Mg$_{2}$CdIn$_{2}$SiO$_{8}$ [Cm] ((001) in-plane biaxial strain of +1.6%, no out-of-plane cell relaxation) was studied in r2SCAN, where its electron effective mass m* equals 0.29 m0.
K2NiF4-type Sr$_{2}$MoO$_{4}$ was studied in SevenNet-l3i5 (machine-learned potential), where its V/N equals 15.0 Å³/atom.
ZnCdTe$_{2}$ [P$\bar{4}$m2] (ε$_{biax}$ = +3.6% in the (001) plane) was studied in PBE, where its V/N equals 33.9 Å³/atom.
Within PBE, Mg$_{10}$Al$_{3}$Tl [Cm] is found to have a mean Tl-site bond distance (CN = 10) of 3.060 angstrom.
Gd$_{3}$Ni$_{8}$Al [P6$_{3}$/mmc] was studied in PBE+U, where its unit cell dimension a equals 5.093 angstrom and its unit cell dimension c equals 16.11 angstrom.
W$_{2}$NbCN$_{2}$ [Cm] (Cm configuration, 56% heteroatomic pairs) was studied in TPSS (remark: doubtful: it includes the strain energy of another functional's geometry), where its energy relative to the ordered Pm structure equals 2.353 meV/atom.
K$_{3}$Ta$_{2}$NbO$_{9}$ [P4/mmm] (+2.25% [100]/[001] shear strain) was studied in PBEsol, where its lowest optical-branch frequency at the BZ center (negative for an imaginary mode) equals -167.1 cm^-1.
Within SevenNet-l3i5 (machine-learned potential), silver(I) metaphosphate [R$\bar{3}$c] is found to have a ΔH$_{f}$ of -0.70 eV per atom.
Mn$_{2}$Co$_{4}$InAl [R$\bar{3}$m] was studied in MACE-MPA-0 (machine-learned potential) (remark: without LO-TO splitting), where its highest optical phonon frequency at Γ equals 346 cm^-1.
Within MACE-MPA-0 (machine-learned potential), Mg$_{4}$SeTe$_{3}$ [P$\bar{4}$m2] (ε$_{biax}$ = +0.75% in the (100) plane) is found to have a lowest optical-branch frequency at the BZ center (negative for an imaginary mode) of 43.55 cm^-1.
Within PBE, InAlN2 [P3m1] (+1% biaxial strain in the (0001) plane) is found to have a V/N of 13.4 Å³/atom.
Within SevenNet-l3i5+D3(BJ) (machine-learned potential), Pb$_{2}$CaI$_{6}$ [P3m1] is found to have a lowest optical-branch frequency at the BZ center (negative for an imaginary mode) of 10.97 cm^-1.